DFT results

Formula  Space group  Functional  Relative energy vs. the I-4 ordering with 100% heteroatomic pairs [meV atom⁻¹]
Rb2CdGeSe4  C2  HSE06  45.78